DFT results

crystal; symmetry; method; V/N [A^3/atom]
Mo2SSe3; P3m1; rev-vdW-DF2; 19.8